{"formula": "amorphous InGaZnO4 (cooled at 3 K/ps)", "case": "O atom (bonded to 1 In, 1 Ga and 1 Zn at 1.83 to 2.14 Å), defect-free, quenched sample 1", "xc": "HSE06 on r2SCAN geometries", "remark": "such values missed their lab check; a learned potential made the glass", "C_Q (e²qQ/h) of ¹⁷O [MHz]": 5.71}